{"compound": "hydroxyl-covered wurtzite ZnO(0001) (bridging OH coverage 5.6 nm⁻²)", "system": "MoO2Cl2 adsorbed, supercell area of 1.08 nm²", "method": "rev-vdW-DF2//r²SCAN+rVV10", "remark": "not checked against measurements; includes a rearrangement of the surface; the polar slab has an unscreened field", "adsorption energy for molecular (undissociated) adsorption, negative if favourable [eV]": -3.16}
{"compound": "amorphous In-Ga-Zn-O (In:Ga:Zn = 4:1:1)", "system": "In atom (bonded to 6 O; to 5 O without the defect; 2.99 Å from the defect) at interstitial H (charge -1; as H on metal; nearest metals In at 1.8 Å, In at 2.0 Å, In at 2.9 Å, In at 3.0 Å and Ga at 3.0 Å)", "method": "HSE06 on r²SCAN geometries", "remark": "such values missed their lab check, which had only other elements; a learned potential made the glass; usually not the lowest form at this charge", "¹¹⁵In NMR quadrupolar coupling parameter C_Q [MHz]": 258}
{"compound": "amorphous In-Ga-Zn oxide (In:Ga:Zn = 10:1:1)", "system": "Zn atom (bonded to 4 O at 1.93 to 2.01 Å), defect-free, quenched sample 4", "method": "r²SCAN with semicore states", "remark": "such values missed their lab check; a learned potential made the glass", "zinc-67 quadrupolar coupling C_Q [MHz]": 26.6}
{"compound": "aqueous cleavage of the Si-O bond of Si(CH2SiH3)(OH)2-OSiH3 (a cluster model of a low-k film or a silane's monolayer) by H3PO4", "system": "3 additional explicit water molecules, 1 M etchant, associative mechanism", "method": "B3LYP-D4/C-PCM", "remark": "this method missed its lab check", "Gibbs free energy increase at 25 °C between the two points that define the ωB97M-V barrier [kJ mol⁻¹]": 79.7}